{"compound": "VNb₂N₃", "space_group": "P3̄m1", "system": "P = 1.5 GPa", "method": "DFT-PBE", "average DOS within approximately ±0.2 eV of the Fermi level [states/eV per atom]": 0.601}